We ran PBE+D3(BJ) on Cl substituting for S (site 5 of 5) in VSn4S5Se5 (space group Cm) (10% Cl) and found that its net spin moment of the cell is 2.998 μB and its largest spin moment on one atom is 1.562 μB.
When $\mathrm{Pb_{Au}}$ in tetragonal AuBr (aurous bromide) (space group P4$_{2}$/ncm) (under -1.6% of biaxial strain in the (001) plane, 1 in 16) is calculated with DFT-LDA (remark: doubtful), the net spin moment of the cell is 0.243 μB and the largest spin moment on one atom is 0.034 μB.
When a neutral Zn vacancy (site 3 of 5) in CdZn5O6 (space group P3m1) (36-atom cell) is calculated with WC (remark: doubtful: the moment doesn't fit the electron count, so bands are partly filled on this k-mesh), the net spin moment of the cell is 1.707 μB and the largest spin moment on one atom is 0.238 μB.
When $\mathrm{Hg_{Ga}}$ in rhombohedral GaAl$_{3}$O$_{6}$ (space group R3) (1 in 4) is calculated with PW91, the net spin moment of the cell is 1 μB and the largest spin moment on one atom is 0.162 μB.
We ran HSE06 hybrid DFT on Ge substituting for In (site 1 of 2) in AgCuIn2Te4 (space group I-4) (1 in 8) (remark: doubtful) and found that its net spin moment of the cell is 1 μB.
When neutral $\mathrm{V_{B}}$ (3-fold site) in monoclinic BaB$_{2}$S$_{4}$ (space group Cc) (28-atom cell) is calculated with optB88-vdW, the net spin moment of the cell is 1 μB and the largest spin moment on one atom is 0.454 μB.
When $\mathrm{N_{C}}$ (site 3 of 3) in moissanite-6H (carborundum) (4.17% N) is calculated with WC (remark: doubtful), the net spin moment of the cell is 0.296 μB and the largest spin moment on one atom is 0.032 μB.
When neutral $\mathrm{V_{Ag}}$ in tetragonal AgReO$_{4}$ (silver(I) perrhenate) (space group I4$_{1}$/a) (24-atom cell) is calculated with LDA+U, the net spin moment of the cell is 0.986 μB and the largest spin moment on one atom is 0.190 μB.
We ran DFT-LDA on a neutral Ga vacancy (next to 4 As) in Ga2AlAs2Sb (space group Imm2) (30-atom cell) (remark: doubtful) and found that its net spin moment of the cell is 0.000 μB and its largest spin moment on one atom is 0.000 μB.
We ran r2SCAN+rVV10 on $\mathrm{Sb_{S}}$ (site 3 of 3) in hexagonal W$_{2}$S$_{3}$Se (space group P$\bar{6}$m2) (1 in 18) (remark: doubtful: the moment doesn't fit the electron count, so bands are partly filled on this k-mesh) and found that its net spin moment of the cell is 0.616 μB and its largest spin moment on one atom is 0.091 μB.
When $\mathrm{Zn_{In}}$ (3-fold site) in rhombohedral GaInO$_{3}$ (space group R3) (25% Zn) is calculated with DFT (PBEsol), the net spin moment of the cell is 1 μB and the largest spin moment on one atom is 0.134 μB.
When neutral $\mathrm{V_{Al}}$ (site 2 of 2) in triclinic InGa$_{3}$Al$_{2}$P$_{6}$ (space group P1) (24-atom cell) is calculated with DFT (PBE) (remark: doubtful), the net spin moment of the cell is 0.115 μB and the largest spin moment on one atom is 0.033 μB.
When $\mathrm{Au_{Mg}}$ (site 2 of 2) in monoclinic Mg$_{2}$Zn$_{3}$O$_{5}$ (space group Cm) (25% Au) is calculated with DFT (PBEsol) (remark: doubtful), the net spin moment of the cell is 0.278 μB and the largest spin moment on one atom is 0.089 μB.
We ran DFT-LDA on a neutral Te-on-Ge antisite (site 1 of 2) in ScGe2SbTe5 (space group P3m1) (36-atom cell) (remark: doubtful: the moment doesn't fit the electron count, so bands are partly filled on this k-mesh) and found that its net spin moment of the cell is 1.324 μB and its largest spin moment on one atom is 0.474 μB.
When $\mathrm{C_{N}}$ in AlN (aluminium nitride) (1 in 18) is calculated with DFT (PBE), the net spin moment of the cell is 0.998 μB and the largest spin moment on one atom is 0.277 μB.
We ran DFT (PBEsol) on neutral $\mathrm{V_{Al}}$ in alpha-aluminium trifluoride (32-atom cell) and found that its net spin moment of the cell is 3 μB and its largest spin moment on one atom is 0.400 μB.